Ge-Ge scission by OH⁻(aq) (Ge model cluster: Ge(OH)F2-GeH3), 1 M etchant, 3 more waters treated explicitly, associative channel by ωB97M-V/SMD//B3LYP-D4 (remark: this method missed its lab check; ωB97M-V's barriers for Ge and SiGe are far above those from measured etch rates) -> Gibbs free energy barrier at 25 °C (largest rise from the reactants or any preceding minimum) 128.5 kJ/mol, base-10 logarithm of the per-bond Eyring rate in s⁻¹ at 25 °C and an etchant concentration of 1 mol L⁻¹ -9.7, log k_2 (Eyring, per bond, k_2 in M⁻¹ s⁻¹, 25 °C, infinite dilution) -1.4